DFT results

Ti4S6TeSe (P1), on the lattice of Mo4S6TeSe / TM / N(E) within ~0.4 eV of E$_{F}$ 0.508 states/eV per atom